Calculated properties

Compound; Space group; Case; Method; Remark; Unpaired electrons (charge +2); Unpaired electrons (charge -1); Unpaired electrons (charge -2)
ordered Mg0.25Zn0.75Se; I-42m; V_Zn center, Wyckoff position 4d (0, 0.5, 0.25); r2SCAN with HSE06 band edges; further charges may be stable; 0.00; 1; 0.00